crystal, symmetry, system, method, remark, result, expt.
ZnSiN2, R-3m, +1.6% uniaxial strain along [0001], mBJ, -, hole mass (harmonic mean over directions) 0.741 m_e, -
tetragonal Rh, I4/mmm, -, HISS, -, calculated band gap 0.00 eV, "Rh (Fm-3m): band gap 0 eV (a metal, no gap)"
monoclinic SnSi3, Cm, -, GW (G0W0@HSE06), -, calculated band gap 0.99 eV, -
rhombohedral TiTeHI, R3m, -, rVV10, -, elastic constant C13 11.88 GPa; elastic constant C33 44.70 GPa; elastic constant C44 8.96 GPa; Poisson's ratio (Hill average) 0.283, -
SrPb3O4, I4mm, -, r2SCAN meta-GGA, -, formation energy -1.61 eV per atom, -
rhombohedral SrMgAgZn, R3m, -, r2SCAN meta-GGA, -, volume 26.0 Å³ per atom, -
orthorhombic SnP3, Pmm2, constrained to the SnAs3 lattice, vdW-DF3-opt2, doubtful, mean Fermi velocity 4.463 10⁵ m/s, -
orthorhombic YRhC2, Amm2, -2% strain applied along the [010] axis, DFT-LDA, doubtful, mean Fermi velocity 3.483 10⁵ m/s, -